Simulation summary

## gaseous Ti(NiPr2)(OMe)3
PBE0-D3(BJ) results
dipole moment: 0.97 D
HOMO energy level: -6.10 eV
computed E_gap (HOMO-LUMO): 5.57 eV
ZPE: 838.3 kJ/mol
S°(298 K): 651 J/(mol K)
harmonic vibrational frequency of the most intense IR band: 1195 1/cm

## gaseous [GaH2F]2
PBE0-D3(BJ) results
dipole moment: 0.01 D
HOMO energy level: -8.78 eV
computed E_gap (HOMO-LUMO): 7.88 eV
ZPE: 88.8 kJ/mol
S°(298 K): 334 J/(mol K)
harmonic vibrational frequency of the most intense IR band: 2068 1/cm